Simulation summary

SnCuO2 (tin copper oxide) (P4mm, #99), atomically thin sheet, layer number N = 1
functional: PBE+D3(BJ)
cleavage energy: 0.38 J/m²

aluminum trichloride (C2/m, #12), atomically thin sheet, layer number N = 1
functional: r2SCAN+D3(BJ)
cleavage energy: 0.19 J/m²

AlGa2N3 (aluminum gallium nitride) (Fmm2, #42), atomically thin sheet, N = 3 layers
functional: r2SCAN+rVV10
cleavage energy: 0.45 J/m²

Mo3SSe4Te (Cm, #8), atomically thin sheet, N = 2 layers
functional: PET-OMat-S+D3(BJ) (machine-learned potential)
cleavage energy: 0.57 J/m²

3R-MoSSe, atomically thin sheet, N = 5 layers
functional: PET-OMat-S+D3(BJ) (machine-learned potential)
cleavage energy: 0.58 J/m²

InGaSSe (R3m, #160), atomically thin sheet, N = 3 layers
functional: PBE+D3(BJ)
cleavage energy: 0.31 J/m²

hafnium(IV) telluride (P-3m1, #164), atomically thin sheet, N = 3 layers
functional: PBE+D3(BJ)
cleavage energy: 0.55 J/m²

Hg3AsSe4I (P63mc, #186), atomically thin sheet, N = 2 layers
functional: CHGNet 0.3.0+D3(BJ) (machine-learned potential)
cleavage energy: 0.37 J/m²

rhombohedral Bi2Se3 (R-3m), sheet, 3 layers
functional: PBE+D3(BJ)
cleavage energy: 0.41 J/m²

zirconium(IV) molybdate (P-3m1, #164), atomically thin sheet, N = 2 layers
functional: SevenNet-0+D3(BJ) (machine-learned potential)
cleavage energy: 0.47 J/m²

PbPTe3 (R-3), sheet, 1 layer
functional: DFT-LDA
cleavage energy: 0.19 J/m²

BN (P-6m2), sheet, 1 layer
functional: r2SCAN+rVV10
cleavage energy: 0.36 J/m²

HfSn2S5Se (Cm), sheet, 2 layers
functional: PBE+D3(BJ)
cleavage energy: 0.35 J/m²

manganese selenophosphate (R-3, #148), atomically thin sheet, layer number N = 1
functional: rev-vdW-DF2
remark: not the ground state
cleavage energy: 0.30 J/m²

NbMoSe4 (Pmma), sheet, 4 layers
functional: r2SCAN+D3(BJ)-ATM
cleavage energy: 0.36 J/m²

1T-hafnium(IV) selenide (P-3m1, #164), atomically thin sheet, layer number N = 1
functional: DFT-LDA
cleavage energy: 0.23 J/m²